a Pm-3m Ni3Ge (100)/Fd-3m ZrW2 (100) stack was studied in r²SCAN+rVV10, where its work of separation W_sep equals 5.75 J m⁻², its smallest cross-interface atomic separation equals 2.37 Å and its work function difference (Ni3Ge minus ZrW2) equals 1.05 eV.
Within r²SCAN+rVV10, an I-42d AgAlSe2 (103)/I-42d CuAlTe2 (103) stack, fit 3 is found to have an ideal work of separation of 1.35 J m⁻², a min. cross-interface atomic distance of 2.42 Å and an interface dipole of 0.27 eV.
Within r²SCAN, a film of crystalline V3TaN4 on Al2O3, interfacial oxygen 7 nm⁻² (remark: a learned potential made the glass) is found to have a vacuum WF of the gate electrode with the dielectric removed of 6.548 eV.
Ti5Si3(0001)/Si(111) interface with Co substituted for Ti (0.49×10¹⁴ cm⁻²) was studied in r²SCAN (remark: another sort of site lies lower; a nearly equal site gives another shift; an idealized interface; this method failed its lab check), where its n-type SBH modulation by the interfacial dopant, relative to the undoped contact equals -0.03 eV.
Within r²SCAN, a film of La3Cd on ZrO2 (remark: a learned potential made the glass) is found to have a vacuum WF of the gate electrode with the dielectric removed of 2.751 eV.
Within r²SCAN with HSE06 band edges, crystalline TaC on amorphous Al2O3 with 7 O/nm² between them (remark: a learned potential made the glass; doubtful) is found to have a p-SBH of 4.309 eV.
Within r²SCAN+rVV10, a Pnma Pt2Ge3 (001)/P-3m1 ZrSe2 (0001) stack is found to have a smallest cross-interface atomic separation of 2.50 Å and an interface dipole of -0.56 eV.
As in place of Si at the interface of CoSi(001) on Si(001) (1.35×10¹⁴ per cm²) was studied in HSE (remark: a nearly equal site gives another shift; the contact is strongly strained; an idealized interface; the same calculation in r2SCAN failed its lab check), where its total energy with the impurity replacing Si in the interior of Si minus that with it at the main interface site equals 0.91 eV, its site energy when replacing a host atom in the third silicon atomic layer, with the main interface site taken as zero equals 0.25 eV, its relative energy (Si site in the 2nd Si atomic layer vs. main interface site) equals 0.05 eV, its energy with respect to the main interfacial site when replacing Si in the first atomic layer of silicon equals 0.00 eV and its energy at the Si site in bulk CoSi relative to the main interface site equals 1.90 eV.
the 2D heterostructure MoTeS/CdI2 was studied in r²SCAN+rVV10, where its areal binding energy equals 12.83 meV Å⁻², its interlayer separation equals 3.576 Å and its interface dipole equals 0.124 eV.
an I-4 Ti3Ge (100)/Cmcm InBr (010) stack was studied in r²SCAN+rVV10 (remark: this method failed a lab check: work of separation), where its work of separation W_sep equals 1.53 J m⁻².
Within r²SCAN with HSE06 band edges, CoSi/CdS (0001) (remark: this method failed a lab check: a barrier's change between two contacts on one III–V crystal; this method failed a lab check: a barrier's change between two nitrides or other such compounds on Si or Ge) is found to have an n-SBH of 0.19 eV and a p-SBH of 1.97 eV.
VB2/ZnO (10-10) was studied in r²SCAN, where its areal energy density of the interface equals 2.13 J m⁻².
an I4/mcm CuAl2 (101)/C2/m Ga2O3 (100) stack was studied in r²SCAN+rVV10, where its smallest cross-interface atomic separation equals 1.88 Å and its interface dipole equals 0.77 eV.
a P6/mmm VB2 (10-11)/I4/mcm KN3 (112) stack was studied in r²SCAN+rVV10, where its smallest cross-interface atomic separation equals 2.25 Å and its interface dipole equals 2.13 eV.
Within r²SCAN+rVV10 with HSE06 band edges, a V (110) coating on Ta3N5 (110) is found to have an n-SBH of 0.28 eV.
Within r²SCAN, NbTe2 on Si(001) is found to have an areal energy density of the interface of 0.96 J m⁻².